First-principles data

monoclinic K₄ReO₄ (C2/m, no. 12)
functional: HSE
computed band gap: 1.57 eV

tetragonal Y₂Pt₉Zn (P4/mmm, no. 123)
functional: r²SCAN
wavelength (dip in reflectance): 700 nm
reflectance (dip in reflectance): 48 %

trigonal CePdSbH (P3m1, no. 156)
functional: r²SCAN
volume: 18.9 Å³/atom

monoclinic CrCoRu (P2₁/m, no. 11)
functional: r²SCAN
elastic constant (C11): 294 GPa
elastic constant (C12): 67.1 GPa
elastic constant (C13): 124 GPa
elastic constant (C22): 343 GPa
elastic constant (C23): 86.8 GPa
elastic constant (C33): 310 GPa

rhombohedral ThPuP₂ (R-3m, no. 166)
functional: r²SCAN
plasma frequency: 1.21 eV
rms Fermi velocity: 2.65 ×10⁵ m/s
resistivity times mean free path: 91.4 ×10⁻¹⁶ Ω m²
lowest plasma frequency: 1.17 eV
highest plasma frequency: 1.29 eV
resistivity times mean free path along best axis: 91.0 ×10⁻¹⁶ Ω m²

monoclinic LiBaPuO₅ (C2/c, no. 15)
functional: r²SCAN
electron mass (at 3° from c): 2.2 m_e
electron mass (at 3° from the normal to the bc plane): 8.9 m_e

TaFeCoZn (F-43m)
functional: r²SCAN
energy of formation: -0.08 eV/atom

monoclinic antimony orthophosphate (P2₁/m, no. 11)
functional: r²SCAN+rVV10
electrons per atom (filled shells, O 2p): 5.0
band centre from the valence band top (filled shells, O 2p): -3.48 eV

rhombohedral SrSc₃(BO₃)₄ (R32, no. 155)
functional: HSE
computed band gap: 0.00 eV

tetragonal ScIr₄CuGa₂ (P4/mmm, no. 123)
functional: r²SCAN
computed band gap with spin-orbit coupling: 0.00 eV

rhombohedral Bi₂Sn₃Te₂S₄ (R-3m, no. 166)
functional: r²SCAN+rVV10
bulk modulus: 40 GPa

hexagonal MgZn₆Ga₆ (P6/mmm, no. 191)
functional: r²SCAN
electrons per atom (filled shells, Zn 3d): 10
band centre from the Fermi level (filled shells, Zn 3d): -8.16 eV
electrons per atom (filled shells, Ga 4s): 1.5
band centre from the Fermi level (filled shells, Ga 4s): -6.02 eV
electrons per atom (filled shells, Ga 4p): 2.6
band centre from the Fermi level (filled shells, Ga 4p): -4.08 eV